Calculated properties

With N12, we obtain for the (110) face of In3 N1 P2 in Cmc21 (11.5 Å film) (remark: doubtful: it includes the strain energy of another functional's geometry) a surface energy σ of 0.49 J/m^2.
With HSEsol, we obtain for the (0001) face of Co3 Fe4 in R-3m (5.7 Å film) (remark: doubtful: it includes the strain energy of another functional's geometry) a surface energy σ of 2.66 J/m^2.
With PBEsol, we obtain for the (100) face of ordered Cd0.4Zn0.6S in C2 (4.4 Å film) a surface energy σ of 0.76 J/m^2.
With PET-MAD-S 1.6 (machine-learned potential), we obtain for the (010) face of Cd2 S2 Te1 Zn1 in Imm2 (6.3 Å film) a surface energy σ of 0.44 J/m^2.